Calculated properties

Q: What does MACE-MPA-0 (machine-learned potential) give for intermetallic NbW₈ (I4/mmm)?
A: The shear modulus (Hill average) is 144.0 GPa, the Young's modulus (Hill average) is 380.0 GPa, the elastic constant C11 is 577.5 GPa, the elastic constant C12 is 238.6 GPa, the elastic constant C13 is 237.6 GPa and the elastic constant C33 is 576.1 GPa.

Task: estimate the PET-MAD-S 1.6 (machine-learned potential) result for intermetallic MgPd₅Ga₂ (I4/mmm) (lattice parameters set to MgPd₅Cd₂ values).
Answer: shear modulus (Hill average) 35.65 GPa, Young's modulus (Hill average) 93.89 GPa, elastic constant C11 127.9 GPa, elastic constant C12 56.93 GPa, elastic constant C13 71.22 GPa and elastic constant C33 114.6 GPa

Task: estimate the MACE-MPA-0 (machine-learned potential) result for intermetallic LaMnTiSn₂ (I4̄m2).
Answer: shear modulus (Hill average) 29.24 GPa, Young's modulus (Hill average) 76.33 GPa, elastic constant C11 87.44 GPa, elastic constant C12 54.91 GPa, elastic constant C13 47.28 GPa and elastic constant C33 116.9 GPa

Q: What does SevenNet-l3i5 (machine-learned potential) give for Ta3CP (Cmcm)?
A: The shear modulus (Hill average) is 78.32 GPa, the Young's modulus (Hill average) is 209.6 GPa, the Poisson's ratio (Hill average) is 0.338, the longitudinal speed of sound in a polycrystal is 4.840 km/s, the transverse speed of sound in a polycrystal is 2.395 km/s and the elastic Debye temperature is 330.2 K.

Q: What does PET-MAD-S 1.6 (machine-learned potential) give for AlGa₂B₂P₅ (R3m)?
A: The shear modulus (Hill average) is 71.10 GPa, the Young's modulus (Hill average) is 174.2 GPa, the elastic constant C11 is 199.1 GPa, the elastic constant C12 is 54.14 GPa, the elastic constant C13 is 48.55 GPa and the elastic constant C33 is 253.9 GPa.

Task: estimate the MACE-MPA-0 (machine-learned potential) result for GaW₄GeC₂ (P6̄m2).
Answer: shear modulus (Hill average) 82.93 GPa, Young's modulus (Hill average) 220.9 GPa, elastic constant C11 322.2 GPa, elastic constant C12 146.3 GPa, elastic constant C13 183.8 GPa and elastic constant C33 298.2 GPa

Task: estimate the PET-OMat-S (machine-learned potential) result for intermetallic MgPt₂ (Pnma).
Answer: shear modulus (Hill average) 63.72 GPa, Young's modulus (Hill average) 168.5 GPa, Poisson's ratio (Hill average) 0.322, longitudinal speed of sound in a polycrystal 4.079 km/s, transverse speed of sound in a polycrystal 2.090 km/s and elastic Debye temperature 278.2 K

Q: What does MACE-MPA-0 (machine-learned potential) give for lithium selenide (LiSe) (P6₃/mmc)?
A: The shear modulus (Hill average) is 9.20 GPa, the Young's modulus (Hill average) is 24.76 GPa, the elastic constant C11 is 43.13 GPa, the elastic constant C12 is 31.16 GPa, the elastic constant C13 is 5.01 GPa and the elastic constant C33 is 71.92 GPa.

Q: What does MACE-MPA-0 (machine-learned potential) give for IrRh2CoAl4 (R-3m)?
A: The shear modulus (Hill average) is 104.2 GPa, the Young's modulus (Hill average) is 268.1 GPa, the elastic constant C11 is 359.6 GPa, the elastic constant C12 is 138.2 GPa, the elastic constant C13 is 127.0 GPa and the elastic constant C33 is 376.8 GPa.

Task: estimate the MACE-MPA-0 (machine-learned potential) result for intermetallic Ba₂Pd₂Ag (C2/c) (lattice parameters set to Sr₂Pd₂Ag values).
Answer: shear modulus (Hill average) 19.93 GPa, Young's modulus (Hill average) 53.87 GPa, Poisson's ratio (Hill average) 0.352, longitudinal speed of sound in a polycrystal 3.340 km/s, transverse speed of sound in a polycrystal 1.598 km/s and elastic Debye temperature 182.2 K

Q: What does MACE-MPA-0 (machine-learned potential) give for calcium yttrium titanium phosphide (CaY₂TiP₄) (P2/m)?
A: The shear modulus (Hill average) is 51.19 GPa, the Young's modulus (Hill average) is 126.9 GPa, the Poisson's ratio (Hill average) is 0.240, the longitudinal speed of sound in a polycrystal is 6.243 km/s, the transverse speed of sound in a polycrystal is 3.653 km/s and the elastic Debye temperature is 436.5 K.

Task: estimate the r2SCAN result for CdMg5Te6 (P3m1).
Answer: shear modulus (Hill average) 13.86 GPa, Young's modulus (Hill average) 37.12 GPa, elastic constant C11 60.83 GPa, elastic constant C12 29.26 GPa and elastic constant C13 25.32 GPa

Q: What does PET-OMat-S (machine-learned potential) give for V3WGe8 (Immm)?
A: The shear modulus (Hill average) is 103.3 GPa, the Young's modulus (Hill average) is 248.8 GPa, the Poisson's ratio (Hill average) is 0.204, the longitudinal speed of sound in a polycrystal is 5.741 km/s, the transverse speed of sound in a polycrystal is 3.501 km/s and the elastic Debye temperature is 466.1 K.

Q: What does PET-OMat-S (machine-learned potential) give for gold mercury gallium telluride (AuHg₂GaTe₄) (I4̄2m)?
A: The shear modulus (Hill average) is 16.22 GPa, the Young's modulus (Hill average) is 42.50 GPa, the elastic constant C11 is 51.32 GPa, the elastic constant C12 is 30.61 GPa, the elastic constant C13 is 30.88 GPa and the elastic constant C33 is 48.13 GPa.

Task: estimate the optPBE-vdW result for PbO (Fm-3m).
Answer: shear modulus (Hill average) 38.40 GPa, Young's modulus (Hill average) 100.5 GPa, elastic constant C11 157.3 GPa, elastic constant C12 53.17 GPa, elastic constant C44 31.26 GPa and Poisson's ratio (Hill average) 0.309

Task: estimate the PET-MAD-S 1.6+D3(BJ) (machine-learned potential) result for copper cadmium gallium sulfide (CuCd₂GaS₄) (I4̄2m).
Answer: shear modulus (Hill average) 21.82 GPa, Young's modulus (Hill average) 59.34 GPa, elastic constant C11 84.38 GPa, elastic constant C12 59.56 GPa, elastic constant C13 64.04 GPa and elastic constant C33 94.51 GPa

Q: What does PBEsol give for Ca3Cu2Zn2P4 (P-3m1)?
A: The shear modulus (Hill average) is 50.65 GPa, the Young's modulus (Hill average) is 125.0 GPa, the elastic constant C11 is 178.7 GPa, the elastic constant C12 is 48.50 GPa, the elastic constant C13 is 39.99 GPa and the elastic constant C33 is 110.9 GPa.

Q: What does PET-OMat-S (machine-learned potential) give for vanadium chromium gallium oxide (V₂CrGaO₆) (R3)?
A: The shear modulus (Hill average) is 77.23 GPa, the Young's modulus (Hill average) is 204.7 GPa, the elastic constant C11 is 314.4 GPa, the elastic constant C12 is 161.9 GPa, the elastic constant C13 is 134.0 GPa and the elastic constant C33 is 279.2 GPa.

Task: estimate the PET-MAD-S 1.6 (machine-learned potential) result for Cd₂ZnBe₂SSe₄ (Cc) (ordered, space group P1, 58% unlike pairs).
Answer: shear modulus (Hill average) 29.62 GPa, Young's modulus (Hill average) 76.45 GPa, highest zone-centre vibration of the computed cell 510.6 cm⁻¹, energy relative to the Cm order with 42% unlike pairs -0.853 meV/atom, Poisson's ratio (Hill average) 0.290 and longitudinal speed of sound in a polycrystal 4.484 km/s

Q: What does rVV10 give for C10H34N4Rb2O22P4 (P-1)?
A: The shear modulus (Hill average) is 7.60 GPa, the Young's modulus (Hill average) is 20.45 GPa and the Poisson's ratio (Hill average) is 0.346.

Q: What does rigid-ion Morse (force field) give for lithium cobalt iron oxide (LiCoFeO₃) (C2) (remark: doubtful)?
A: The shear modulus (Hill average) is 106.9 GPa, the Young's modulus (Hill average) is 267.6 GPa, the highest zone-centre vibration of the computed cell is 754.5 cm⁻¹, the Poisson's ratio (Hill average) is 0.252, the longitudinal speed of sound in a polycrystal is 7.766 km/s and the transverse speed of sound in a polycrystal is 4.473 km/s.

Task: estimate the MACE-MPA-0 (machine-learned potential) result for palladium telluride (Pd₃Te₈) (R3̄).
Answer: shear modulus (Hill average) 19.42 GPa, Young's modulus (Hill average) 48.06 GPa, elastic constant C11 55.24 GPa, elastic constant C12 20.26 GPa, elastic constant C13 20.01 GPa and elastic constant C33 45.04 GPa

Task: estimate the PET-OMat-S (machine-learned potential) result for Mg6TeSe5 (C2/m).
Answer: shear modulus (Hill average) 37.84 GPa, Young's modulus (Hill average) 92.65 GPa, Poisson's ratio (Hill average) 0.224, longitudinal speed of sound in a polycrystal 5.016 km/s, transverse speed of sound in a polycrystal 2.991 km/s and elastic Debye temperature 352.5 K

Q: What does PET-MAD-S 1.6 (machine-learned potential) give for NaGaTe2 (I4/mcm)?
A: The shear modulus (Hill average) is 10.95 GPa, the Young's modulus (Hill average) is 28.72 GPa, the elastic constant C11 is 32.67 GPa, the elastic constant C12 is 27.16 GPa, the elastic constant C13 is 9.89 GPa and the elastic constant C33 is 73.39 GPa.